DFT results

## Ca2Co2SnSi (P4mm, tetragonal), 1/1 superlattice
MACE-MPA-0 (machine-learned potential) results
shear modulus (Hill average): 32.82 GPa
Young's modulus (Hill average): 83.90 GPa
highest zone-centre vibration of the computed cell: 295.6 cm⁻¹
Poisson's ratio (Hill average): 0.278
longitudinal speed of sound in a polycrystal: 4.746 km/s
transverse speed of sound in a polycrystal: 2.630 km/s

## BaSrO2 (P-6m2, hexagonal), 1/1 superlattice
DFT (r2SCAN) results
shear modulus (Hill average): 37.95 GPa
Young's modulus (Hill average): 98.57 GPa
Poisson's ratio (Hill average): 0.299
longitudinal speed of sound in a polycrystal: 4.813 km/s
transverse speed of sound in a polycrystal: 2.578 km/s
elastic Debye temperature: 323.1 K

## Co2Cu2NiAg (Amm2, orthorhombic), 1/1 superlattice
EAM (force field) results
shear modulus (Hill average): 39.64 GPa
Young's modulus (Hill average): 107.7 GPa
highest zone-centre vibration of the computed cell: 263.2 cm⁻¹
Poisson's ratio (Hill average): 0.359
longitudinal speed of sound in a polycrystal: 4.450 km/s
transverse speed of sound in a polycrystal: 2.089 km/s

## Au2InSn (P-6m2, hexagonal), 1/1 superlattice
PET-OMAD-S (machine-learned potential) results
shear modulus (Hill average): 22.22 GPa
Young's modulus (Hill average): 61.35 GPa
highest zone-centre vibration of the computed cell: 159.4 cm⁻¹
Poisson's ratio (Hill average): 0.380
longitudinal speed of sound in a polycrystal: 3.122 km/s
transverse speed of sound in a polycrystal: 1.372 km/s

## Rh2AlIn (R-3m, rhombohedral), 2/2 superlattice
MACE-MPA-0 (machine-learned potential) results
shear modulus (Hill average): 60.12 GPa
Young's modulus (Hill average): 160.7 GPa
Poisson's ratio (Hill average): 0.337
longitudinal speed of sound in a polycrystal: 5.093 km/s
transverse speed of sound in a polycrystal: 2.527 km/s
elastic Debye temperature: 339.9 K

## CsGdSeS (P2/c, monoclinic), 2/2 superlattice
MACE-MPA-0+D3(BJ) (machine-learned potential) results
shear modulus (Hill average): 23.71 GPa
Young's modulus (Hill average): 58.90 GPa
Poisson's ratio (Hill average): 0.242
longitudinal speed of sound in a polycrystal: 3.590 km/s
transverse speed of sound in a polycrystal: 2.094 km/s
elastic Debye temperature: 220.6 K

## Fr2ZnCdAs2 (P-6m2, hexagonal), 1/1 superlattice
vdW-DF-cx results
shear modulus (Hill average): 16.77 GPa
Young's modulus (Hill average): 42.21 GPa
elastic constant C11: 67.82 GPa
elastic constant C12: 30.29 GPa
elastic constant C13: 9.13 GPa
elastic constant C33: 43.64 GPa

## CdTi2Si (R-3m)
PET-OMAD-S (machine-learned potential) results
shear modulus (Hill average): 19.42 GPa
Young's modulus (Hill average): 53.94 GPa
elastic constant C11: 103.7 GPa
elastic constant C12: 53.50 GPa
elastic constant C13: 77.33 GPa
elastic constant C33: 121.3 GPa

## Zn2SnGeAs4 (Pc), 2 + 2 superlattice
PET-OMAD-S (machine-learned potential) results
remark: doubtful: a label or description may not fit the structure that was computed
shear modulus (Hill average): 32.45 GPa
Young's modulus (Hill average): 82.64 GPa

## Ti6SnPb (Pm-3, cubic), 1/1 superlattice
MACE-MPA-0 (machine-learned potential) results
shear modulus (Hill average): 39.09 GPa
Young's modulus (Hill average): 104.8 GPa
highest zone-centre vibration of the computed cell: 302.6 cm⁻¹
Poisson's ratio (Hill average): 0.341
longitudinal speed of sound in a polycrystal: 4.811 km/s
transverse speed of sound in a polycrystal: 2.364 km/s

## CsKAu2Cl8 (P-1, triclinic), 2/2 superlattice
PET-OMAD-S+D3(BJ) (machine-learned potential) results
shear modulus (Hill average): 5.16 GPa
Young's modulus (Hill average): 13.86 GPa
Poisson's ratio (Hill average): 0.342
longitudinal speed of sound in a polycrystal: 2.221 km/s
transverse speed of sound in a polycrystal: 1.087 km/s
elastic Debye temperature: 121.3 K

## Ta2Te2Se3S3 (Pm), 1 + 1 superlattice
PET-MAD-S 1.6 (machine-learned potential) results
shear modulus (Hill average): 24.53 GPa
Young's modulus (Hill average): 59.46 GPa
highest zone-centre vibration of the computed cell: 364.6 cm⁻¹
Poisson's ratio (Hill average): 0.212
longitudinal speed of sound in a polycrystal: 3.216 km/s
transverse speed of sound in a polycrystal: 1.944 km/s

## ZrRu2SiGe (P4/mmm, tetragonal), 1/1 superlattice
DFT-PBEsol results
shear modulus (Hill average): 69.54 GPa
Young's modulus (Hill average): 186.3 GPa
Poisson's ratio (Hill average): 0.339
longitudinal speed of sound in a polycrystal: 5.878 km/s
transverse speed of sound in a polycrystal: 2.899 km/s
elastic Debye temperature: 386.0 K

## NbSiC2 (Pmc21)
PET-MAD-S 1.6 (machine-learned potential) results
shear modulus (Hill average): 94.24 GPa
Young's modulus (Hill average): 245.1 GPa
highest zone-centre vibration of the computed cell: 879.6 cm⁻¹
Poisson's ratio (Hill average): 0.301
longitudinal speed of sound in a polycrystal: 8.047 km/s
transverse speed of sound in a polycrystal: 4.297 km/s

## Mn2FeNi (Cmmm, orthorhombic)
PET-OMat-S (machine-learned potential) results
shear modulus (Hill average): 105.2 GPa
Young's modulus (Hill average): 240.1 GPa
Poisson's ratio (Hill average): 0.141
longitudinal speed of sound in a polycrystal: 5.385 km/s
transverse speed of sound in a polycrystal: 3.479 km/s
elastic Debye temperature: 515.5 K

## FeCo4Pt (Amm2, orthorhombic)
PET-OMat-S (machine-learned potential) results
shear modulus (Hill average): 78.44 GPa
Young's modulus (Hill average): 201.2 GPa
Poisson's ratio (Hill average): 0.283
longitudinal speed of sound in a polycrystal: 4.783 km/s
transverse speed of sound in a polycrystal: 2.633 km/s
elastic Debye temperature: 382.6 K